First-principles data

hydroxylated m-HfO2(-111) with 2.3 terminal and 2.3 bridging OH groups per nm², reaction O-H* + O-Sn(NMe2)3* → (O)2Sn(NMe2)2* + HNMe2 (later ligand exchange; following O-H* + Sn(NMe2)4 → O-Sn(NMe2)3* + HNMe2; the grafted Sn is bonded to two O of the surface), slab model with a 1.31 nm² lateral cell
functional: ωB97M-V//r2SCAN+rVV10
remark: not checked against measurements; other bonds change too
reaction energy with products at infinite separation: 2.08 eV
desorption energy E_des (gaseous product): 1.18 eV